crystal & symmetry & functional & heat of formation [eV atom⁻¹] \\
\hline
Na2Mg5HfTa4Ru4 & P4mm & GGA-PBEsol & -0.2 \\